r2SCAN+rVV10 run on Cs3Ga13As10 [R-3] finished: crystal density = 5.42 g/cm3, decomposition energy (negative if stable) = 36 meV per atom, crystal binding energy relative to isolated atoms = 3.19 eV per atom
r²SCAN run on CsSc18As12Te9 [P-62m, #189] finished: crystal density = 4.72 g/cm3, decomposition energy (negative if stable) = 55 meV per atom, crystal binding energy relative to isolated atoms = 4.70 eV per atom, density of states at the Fermi level = 0.29 per eV per atom
r²SCAN run on BeSi3As2 [I-4m2] finished: crystal density = 3.47 g/cm3, decomposition energy (negative if stable) = 15 meV per atom, crystal binding energy relative to isolated atoms = 4.10 eV per atom
r²SCAN run on NbGaGe [Fdd2] finished: crystal density = 8.00 g/cm3, decomposition energy (negative if stable) = 26 meV per atom, crystal binding energy relative to isolated atoms = 4.72 eV per atom, density of states at the Fermi level = 0.30 per eV per atom